When thermal ALD of rhodium films on Rh(111) from RhH(PF$_3$)$_4$, with NH$_3$ as the second reactant (doses: 10 Pa for 2 s then 100 Pa for 10 s, with 5 s purges) is calculated with a mean-field microkinetic model on rev-vdW-DF2 (worse than guessing on published processes) (remark: this model missed its lab check; self-limited growth, with solid Rh2P favoured; the precursor alone deposits more if its residues can form a compound; growth that counts as self-limited may still rise with the dose), the net growth per cycle of rhodium at a deposition temperature of 200 °C is 2.1 atoms/nm².